First-principles data

According to r²SCAN ΔSCF, a Sc–C defect pair (Sc_Si–C_i) in 4H-silicon carbide (4H polytype, charge -1, on the Si site with 4 C at 1.88 to 1.89 Å and the C site with 4 Si at 1.89 Å, atom: Sc with 6 C at 2.10 to 2.72 Å, part of the defect) (remark: such values missed their lab check, which had only other elements) has a Sc 2p core-level binding energy shift relative to substitutional Sc on the Si site in charge state -1 of -0.97 eV, an initial-state component of the Sc 2p XPS chemical shift, referenced to scandium substituting for silicon in the -1 charge state of -0.85 eV and a final-state contribution to the Sc 2p core-level shift relative to Sc on the Si site in charge state -1 of -0.12 eV.
At the HSE06 ΔSCF on r²SCAN geometries level, Ge on Al's site next to Sc on Al's site in wurtzite AlN (space group P63mc) (charge -1, atom: Sc with 4 N at 1.99 to 2.14 Å, part of the defect) (remark: such values missed their lab check, which had only other elements) shows a Sc 2p core-level binding energy shift relative to substitutional Sc on the Al site in charge state 0 of -1.04 eV.
According to HSE06 ΔSCF on r²SCAN geometries, a Sc–H defect pair (Sc_Ga–H_i) in α-gallium nitride (charge -1, atom: Sc with 1 H at 1.86 Å and 4 N at 2.08 to 2.14 Å, part of the defect) (remark: such values missed their lab check, which had only other elements) has a Sc 2p core-level binding energy shift relative to substitutional Sc on the Ga site in charge state 0 of -0.80 eV.
At the PBEsol ΔSCF on r²SCAN geometries level, Hf on Zr's site next to Sc on Zr's site in monoclinic ZrO2 (space group P21/c) (charge -1, atom: Sc with 7 O at 2.07 to 2.33 Å, part of the defect) (remark: such values missed their lab check, which had only other elements) shows a Sc 2p core-level binding energy shift relative to substitutional Sc on the Zr site in charge state -1 of -0.01 eV.